Simulation summary

formula & system & functional & remark & effective coordination number (ECN) of lead & largest deviation of Pb from its ideal lattice site [Å] & mean titanium–ligand distance [Å] & smallest nearest-neighbor distance around Ti [Å] & effective coordination number (ECN) of titanium & largest deviation of Ti from its ideal lattice site [Å] \\
\hline
perovskite-phase BaTiO3 with Pb occupying 4 of the Ba sites in 8 formula units & one special quasirandom structure, stress-free, space group P42mc & r2SCAN+rVV10 & not checked against measurements & 8.6 & 0.44 & 1.934 & 1.794 & 5 & 0.25 \\